First-principles data

With PBE, we obtain for strontium zirconium titanium oxide (Sr2ZrTiO6) [P4/mmm] (at 1.5 gigapascals) an electron band mass of 0.62 m₀.
Calculations on V6PtPd intermetallic [P4/mmm] ((001) biaxial strain, ε = +1%) with PBE yield an average volume per atom of 14.0 Å3/atom.